First-principles data

According to r2SCAN+rVV10, Mg3CdPo4 [P-43m] has a ρ of 5.78 g/cc, an energy relative to competing phases of 3 meV/atom and a cohesive energy per atom of 2.69 eV per atom. According to r²SCAN, the (10-1) surface of Tl3BiF6 [P21/c] has a surface energy per unit area of 0.15 J/m².